We ran DFT-HSE06 on orthorhombic TiPd martensite (+1% uniaxial strain parallel to [001]) and found that its computed electronic band gap is 0.00 eV. We ran DFT-r2SCAN on Al5 Ga1 Ir6 in Cmmm and found that its computed electronic band gap is 0.00 eV.